Simulation summary

reaction Ru(CH2CHCH2)2(cod)* → Ru(CH2CHCH2)2* + cod* on Ru(0001) precovered with 1.9 CH2CHCH2 per nm², 1.59 nm² cell, cod: 1,5-cyclooctadiene by r2SCAN+rVV10//rev-vdW-DF2 (remark: the same calculation in rev-vdW-DF2 missed its lab check on clean surfaces' barriers; DFT didn't follow the whole path; the saddle is mainly another motion than the bond's breaking; the clean surface's value is doubtful) -> ΔΔE_TS (covered − clean, each vs. gas phase) 0.58 eV
reaction Cu(dmap)2* → Cu(CH3N(CH3)CH2CH(CH2)O)(dmap)* + H* on Al-terminated θ-CuAl2(001) precovered with 15.9 Al per nm², 1.83 nm² cell, dmap: 1-dimethylamino-2-propoxide by r2SCAN+rVV10//rev-vdW-DF2 (remark: the same calculation in rev-vdW-DF2 missed its lab check on clean surfaces' barriers; the surface itself rearranges; the clean surface was searched harder than the layer; only an estimate, as no saddle converged; it binds differently on the clean surface) -> ΔΔE_TS (covered − clean, each vs. gas phase) 0.73 eV
reaction Si2H6* + Cl* → SiH3SiH2* + HCl* on Co/Si-terminated CoSi(100) precovered with 8.5 Cl per nm², 1.17 nm² cell by RPBE//rev-vdW-DF2 (remark: the surface itself rearranges; the layer rearranges into a higher form than its reference, and a lower one may exist; it binds differently on the clean surface) -> ΔΔE_TS (covered − clean, each vs. gas phase) 5.07 eV
elementary step SiH4* → SiH3* + H* on the Si-terminated (110) surface of Mo3Si at a preadsorbed Si coverage of 17.7 nm⁻², 1.35 nm² cell by RPBE//rev-vdW-DF2 (remark: the saddle has no imaginary mode on a rigid slab; the search may have missed a lower arrangement of the layer; it binds differently on the clean surface) -> ΔΔE_TS (covered − clean, each vs. gas phase) 1.68 eV
Al(N(CH3)2)3* → Al(N(CH3)2)2* + N(CH3)2* step on RuAl(100), Al-terminated, with a preadsorbed F layer of 11.2 atoms nm⁻², 1.61 nm² cell by optB88-vdW//rev-vdW-DF2 (remark: the same calculation in rev-vdW-DF2 missed its lab check on clean surfaces' barriers; the barrier may be too high, as the path starts above the reactants' lowest state; the layer rearranges into a higher form than its reference, and a lower one may exist; the search may have missed a lower arrangement of the layer; it binds differently on the clean surface) -> ΔΔE_TS (covered − clean, each vs. gas phase) 0.05 eV
SiH3CH3* → CH3* + SiH3* on C54-TiSi2(111) (Si-terminated) with 8.8 Si/nm² preadsorbed, 1.36 nm² cell by r2SCAN+rVV10//rev-vdW-DF2 (remark: the same calculation in rev-vdW-DF2 missed its lab check on clean surfaces' barriers; it binds differently on the clean surface) -> ΔΔE_TS (covered − clean, each vs. gas phase) 0.98 eV
the reaction Ni(PF3)4* → Ni(PF3)3* + PF3* on Ni/Si-terminated NiSi(111) precovered with 2.6 H per nm², 1.54 nm² cell by optB88-vdW//rev-vdW-DF2 (remark: the same calculation in rev-vdW-DF2 missed its lab check on clean surfaces' barriers; the clean surface was searched harder than the layer) -> ΔΔE_TS (covered − clean, each vs. gas phase) 0.23 eV
elementary step HCOOH* → CHOH* + O* on (CH3)3CN-covered Mo(110) with 1.7 preadsorbed (CH3)3CN per nm², 1.75 nm² cell by rev-vdW-DF2 (remark: this method missed its lab check on clean surfaces' barriers; the clean surface's cell may differ in width) -> ΔΔE_TS (covered − clean, each vs. gas phase) -0.01 eV
reaction IrCp(CO)2* + O* → IrCp(CO)* + CO2* on Ir(111) precovered with 5.0 O per nm², 1.61 nm² cell by optB88-vdW//rev-vdW-DF2 (remark: the same calculation in rev-vdW-DF2 missed its lab check on clean surfaces' barriers; the clean surface's cell may differ in width; the clean surface's value is doubtful; it binds differently on the clean surface) -> ΔΔE_TS (covered − clean, each vs. gas phase) 1.86 eV
the reaction Co(Me-amd)2* + H* → Co(Me-amd)* + HMe-amd* on Si-terminated CoSi2(111) precovered with 8.1 H per nm², 1.49 nm² cell, HMe-amd: N,N'-dimethylacetamidine, Me-amd: N,N'-dimethylacetamidinate by rev-vdW-DF2 (remark: this method missed its lab check on clean surfaces' barriers; the layer has a lower arrangement that the search missed; the clean surface's cell may differ in width) -> ΔΔE_TS (covered − clean, each vs. gas phase) 0.24 eV
SiHCl3* → SiHCl2* + Cl* on a RuSi(110) slab (CsCl type, Ru/Si-terminated) with a preadsorbed Si coverage of 14.4 nm⁻², 0.97 nm² cell by rev-vdW-DF2 (remark: this method missed its lab check on clean surfaces' barriers; the surface itself rearranges; it binds differently on the clean surface; the clean surface's value is doubtful) -> ΔΔE_TS (covered − clean, each vs. gas phase) 0.10 eV
WO2Cl2* dissociation into WOCl2* and O* on the Si-terminated (112) surface of tetragonal WSi2 with 18.5 preadsorbed W atoms per nm², 1.24 nm² cell by optB88-vdW//rev-vdW-DF2 (remark: the same calculation in rev-vdW-DF2 missed its lab check on clean surfaces' barriers; the barrier may be too high, as the path starts above the reactants' lowest state; the surface itself rearranges; the layer is metastable; only an estimate, as no saddle converged; the clean surface's value is doubtful; further bonds break past the saddle) -> ΔΔE_TS (covered − clean, each vs. gas phase) -4.64 eV